Formula; Space group; Case; Theory; Total magnetic moment per atom [μ_B/atom]
tetragonal GdHS; P4/nmm, No. 129; under 6 GPa pressure; WC; 2.3
Ti3Ru; Fm-3m; at 5 GPa; BEEF-vdW; 0.5
Fe2AsI; R3m; on the lattice of Fe2AsBr; DFT (PBEsol); 0.8
orthorhombic Pt2U; Cmcm, No. 63; -; rVV10; 0.4
monoclinic C2Gd; C2/m, No. 12; -; HSE06 hybrid DFT; 2.3
orthorhombic Al2Co2CuIrMn2; I222, No. 23; -; vdW-DF2; 1.0
tetragonal Ga2HgMnSr; P4/mmm, No. 123; -; DFT (PBEsol); 0.1
rhombohedral CdF6Mo; R-3, No. 148; biaxial ε∥ = -0.8%, (0001) plane; WC; 0.2
cubic CrIrTiZn; F-43m, No. 216; -2% [001] uniaxial strain; DFT (PBEsol); 0.7
Ni4Co2AuIn3; Pm; +1.5% biaxial strain in the (001) plane; DFT-LDA; 0.4
monoclinic Co3Ni2Pd; P2/m, No. 10; -; DFT (PBEsol); 1.2
Na6CrS4; P63mc; spins alternating (0001) planes; HSE06 hybrid DFT; 0.0